{"compound": "(01-13) Al2Ti3N4 surface", "space_group": "P-3m1, No. 164", "method": "the study of adsorption in HSE06+D4 (starting from r2SCAN's structures)", "ΔE_ads of Cl (HSE06-D4) [eV]": -2.06, "HSE06-D4 adsorption energy of OH [eV]": -1.40, "HSE06+D4 adsorption energy difference ΔE_Cl* − ΔE_OH* [eV]": -0.66}
{"compound": "(001) Mg12Zn7Al2 surface", "space_group": "Cmmm, No. 65", "method": "the study of adsorption in HSE06+D4 (starting from r2SCAN's structures)", "remark": "on one of two sides that nearly tie", "ΔE_ads of Cl (HSE06-D4) [eV]": -1.80, "HSE06+D4 adsorption energy difference ΔE_Cl* − ΔE_OH* [eV]": -0.41}
{"compound": "(102) ZnAl surface", "space_group": "P4/nmm, No. 129", "method": "the study of adsorption in HSE06+D4 (starting from r2SCAN's structures)", "ΔE_ads of Cl (HSE06-D4) [eV]": -1.28}